crystal; space group; system; theory; remark; result
CuBaO2; P4/nmm, no. 129; -; SevenNet-l3i5 (machine-learned potential); -; formation energy per atom -1.54 eV/atom
CuCsF3; P4/mbm, no. 127; -; DFT (LDA); -; "D(E) averaged from about 0.4 eV below to about 0.4 eV above EF 0.241 states/eV per atom; max. atomic spin moment ms 0.000 μ_B"
Nb2Ta2C5; Cm, no. 8; biaxial ε∥ = +1.2%, (001) plane; PET-OMat-S (machine-learned potential); -; atomic volume 12.4 Å³ per atom
C6H3F3; C2/c, no. 15; under an applied pressure of 3 GPa; rVV10; doubtful; harmonic average of the effective mass of holes over crystal directions 5.769 m₀
VMoNi8; Pmmm; -; SevenNet-l3i5 (machine-learned potential); -; atomic volume 11.4 Å³ per atom
SrNiPdInSi; Pma2; -; MACE-MPA-0 (machine-learned potential); without LO-TO splitting; highest-frequency Γ mode without LO–TO splitting 281 1/cm
AlFeOsTi; F-43m, no. 216; -; AM05+SOC; -; net magnetic moment μ 0.19 Bohr magnetons per atom
Al4BAs5; I-4m2, no. 119; in the Al4BP5 lattice; DFT-PBEsol; -; harmonic average of the effective mass of holes over crystal directions 0.267 m₀